formula, symmetry, theory, remark, result
Ca10NiCr9O38(O2), "C2, No. 5", r2SCAN+U, -, modulus of elasticity in shear 29 GPa; tensile modulus 77 GPa
GaB6, "C2/m, No. 12", r²SCAN, with most of the surface rearranged, particle elongation (Gibbs–Wulff construction) 1.03; equilibrium crystal shape (ECS) flatness 2.32; area fraction of the dominant facet family in the Wulff shape 53 %; average surface energy γ_avg of the Wulff particle 1.07 J/m2; 5 nm particle formation energy 0.161 eV atom⁻¹; particle sphericity from the Wulff construction 0.79
Ag16Cd7PdSi8Se24S8, "Cm, No. 8", r2SCANh, -, net magnetic moment μ 0.00 Bohr magnetons per atom
KCa4Hg2TlC16, "C2/m, No. 12", r2SCAN+rVV10, -, enthalpy of formation -0.15 eV atom⁻¹
Zr5Ni2Pt3In3Sb2, C2, r²SCAN, -, enthalpy of formation -0.89 eV atom⁻¹
Zr2N2Te, "C2/c, No. 15", HSE, -, theoretical minimum direct band gap 1.61 eV; theoretical Eg (with SOC) 1.47 eV
MoAs2Se, "P-1, No. 2", r²SCAN, -, net magnetic moment μ 0.00 Bohr magnetons per atom
Sc4BiSb3, "Pm-3m, No. 221", r²SCAN, -, crystal density 6.05 g cm⁻³; signed distance to the hull of all other phases (positive above) 8 meV atom⁻¹; E_coh per atom 4.30 eV atom⁻¹; density of states at the Fermi level 0.15 per eV per atom